Computed values

- Ni4CoFe3 (space group R3m, no. 160): GGA-PBEsol formation energy 0.03 eV/atom
- NiCr2S4 (space group I41/amd), Cd substituting for Ni, 1 in 4: r²SCAN (remark: doubtful) density of states within about 0.4 eV of the Fermi level 0.263 states/eV per atom, spin polarisation near the Fermi level 31.19 %, net spin moment of the cell 21.22 μB, largest spin moment on one atom 2.871 μB